{"compound": "diamond-cubic Ge", "space_group": "Fd-3m", "system": "Ga on Ge's site next to a vacancy of Ge, at the measured lattice, charge -2, spin 1/2, about Cs symmetry, nucleus: Ge with 4 Ge at 2.45 to 2.47 Å, 4.3 Å from the atom with the most spin, mean of 2 alike", "method": "PBEsol on HSE06 geometries", "remark": "probably depends on the cell's size; sensitive to the k-mesh", "∫(ρ↑ − ρ↓) dV over the atom's Voronoi cell [electrons]": 0.028}
{"compound": "wurtzite AlN co-doped with Ca (16.7% of cation sites) and Hf (16.7% of cation sites)", "system": "(0001) film at -2% biaxial strain, one quasi-random Al32Ca8Hf8N48 cell, lowest unconstrained path found for polarization reversal in 48 formula units", "method": "r²SCAN+rVV10", "remark": "not checked against measurements", "polarization reversal barrier [meV per formula unit]": 38.9}
{"compound": "antiparallel bilayer of CdI2-structured CaCl2 translating from AbC AcB to AbC BaC stacking", "system": "sites lettered from the bottom, anions in capitals", "method": "LDA", "remark": "not checked against measurements; the LDA lacks long-range dispersion", "E_b [meV Å⁻²]": 6.91}
{"compound": "Ru(acac)2(CO)2 adsorbed on Ru(10-15) precovered with 8.9 H per nm²", "system": "1.69 nm² cell, acac: acetylacetonate", "method": "rev-vdW-DF2", "longest intra-adsorbate Ru-C bond length [angstrom]": 2.24}
{"compound": "amorphous Ga-Zn oxide (Ga:Zn = 2:1)", "system": "Ga atom (bonded to 4 O; 2.33 Å from the defect) at interstitial H (charge -1; as a hydroxyl; nearest metals Ga at 2.3 Å, Zn at 2.4 Å, Ga at 2.5 Å, Ga at 2.5 Å and Zn at 2.7 Å)", "method": "LAK on r²SCAN geometries", "remark": "such values missed their lab check; a learned potential made the glass; metals trap two of the electrons; includes a lasting rearrangement of the glass", "quadrupole interaction constant C_Q of the ⁷¹Ga nucleus [MHz]": 20.2}
{"compound": "elementary step CH3CH2OH* → CH3CHOH* + H* on CO-covered Mo(110) with 10.7 preadsorbed CO per nm²", "system": "1.12 nm² cell", "method": "rev-vdW-DF2", "remark": "this method missed its lab check on clean surfaces' barriers; it binds differently on the clean surface", "TS energy shift, covered minus clean surface, gas-referenced [eV]": 0.92}
{"compound": "cubic diamond (C)", "system": "Na on a lattice site, charge -3", "method": "r2SCAN", "remark": "such values missed their lab check; one k-point can split like atoms by about 0.3 eV", "carbon 1s initial-state chemical shift in binding energy, referenced to the perfect lattice and averaged over the 3 atoms in the lower-valued of 2 distinct sets lying 1.9 Å from the centre of the defect [eV]": -5.98, "C 1s BE shift vs. defect-free bulk in the initial-state approximation (single atom 1.9 Å from the defect centre, higher-valued of 2 environments at this distance) [eV]": -5.92, "initial-state chemical shift of the C 1s binding energy with respect to the defect-free host, averaged over 5 atoms located 2.5 Å from the center of the defect [eV]": -2.48, "initial-state chemical shift of the C 1s binding energy with respect to the defect-free host, averaged over 6 atoms located 2.6 Å from the center of the defect [eV]": -2.48}
{"compound": "H2 on nickel-terminated δ-Ni2Si(100) (axes b < a < c) with a pre-existing silicon coverage of 13.4 atoms per nm²", "system": "1.05 nm² cell", "method": "rev-vdW-DF2", "r(H–H) within the adsorbate [angstrom]": 0.75}
{"compound": "β-Si3N4(0001) with surface densities of 6.0 nm⁻² for OH and 6.0 nm⁻² for NH", "system": "those unreacted O-H bonds that were held in place (7 per cell) around the step O-H* + SiMe3(NMe2) → O-SiMe3* + HNMe2, 1.5 nm² cell", "method": "finite-field PBEsol", "remark": "not checked against measurements; the product may have lower forms; each bond is taken as a local mode", "sum of the infrared intensities of their stretching vibrations after the step, for light polarized along the surface normal [km/mol]": 126}
{"compound": "protolytic cleavage of a ligand from MoI4 by CH3CH(CH3)OH yielding Mo(CH3CH(CH3)O)I3 and HI in the gas phase", "method": "ωB97X-D3(BJ)", "S(products) − S(reactants) at 298 K and 1 bar [J/(mol K)]": -9.2, "ZPE correction to ΔH_rxn [kJ mol⁻¹]": -12.9}
{"compound": "a-GaZnO (Ga:Zn = 1:1)", "system": "Zn atom (bonded to 4 O; 3.64 Å from the defect) at an O vacancy holding two H (charge +2; as one H on metal and a hydroxyl; the missing O was bonded to 2 Ga and 1 Zn; nearest metals Ga at 1.7 Å, Ga at 1.9 Å, Zn at 2.3 Å, Zn at 2.7 Å and Ga at 3.4 Å)", "method": "r2SCAN", "remark": "such values missed their lab check; a learned potential made the glass; the sign means little, as η is near 1", "⁶⁷Zn C_Q [MHz]": 23.9, "asymmetry η_Q of the quadrupole coupling tensor": 0.95}
{"compound": "wurtzite AlN", "space_group": "P63mc", "system": "O on N's site next to Si on Al's site, charge -1, spin 1/2, about Cs symmetry, nucleus: N with 3 Al at 1.88 to 1.91 Å and 1 Si at 1.96 Å, 1.96 Å from the atom with the most spin, mean of 2 alike", "method": "HSE06", "¹⁴N A-tensor eigenvalue of smallest magnitude [MHz]": 33.0, "¹⁴N HFC principal value A_ii (second largest in magnitude) [MHz]": 33.2, "largest-magnitude principal component of the nitrogen-14 hyperfine interaction [MHz]": 39.1, "core spin-polarisation contribution to the ¹⁴N Fermi contact term [MHz]": -1.20}
{"compound": "CH2CH(O)CCH on Ir(100)", "method": "optB88-vdW//rev-vdW-DF2", "remark": "the same calculation in rev-vdW-DF2 missed its lab check", "ΔE_f (vs. CH4(g), H2O(g), H2(g)) [eV]": 3.53}
{"compound": "a free-standing (111) film of 4 cation layers cut from brookite (Pbca) TiO2", "system": "indexed on a 9.2 × 5.4 × 5.1 Å cell, with 4 HF taken up on each face per 74 Å² cell", "method": "r²SCAN+rVV10", "remark": "not checked against measurements", "distance between cation planes 1 and 2, counting inward from the surface (average of top and bottom faces) [angstrom]": 3.459, "distance between cation planes 2 and 3, counting inward from the surface (average of top and bottom faces) [angstrom]": 3.459}
{"compound": "wurtzite BeO", "space_group": "P63mc", "system": "Rh on Be's site", "method": "r²SCAN with HSE06 band edges", "remark": "the carriers may be the host's own; a charge may not be stable; a further charge may be stable", "max. stable charge state q [e]": 3}
{"compound": "SiCl4 on Si-terminated CoSi2(111) with 0.7 iPr-DAD nm⁻² preadsorbed", "system": "1.49 nm² cell, iPr-dad: 1,4-diisopropyl-1,4-diazabutadiene", "method": "RPBE//rev-vdW-DF2", "remark": "the same calculation in rev-vdW-DF2 missed its lab check on clean surfaces; the clean surface's cell may differ in width", "shift in adsorption energy vs. the clean surface (positive if weaker) [eV]": 0.03}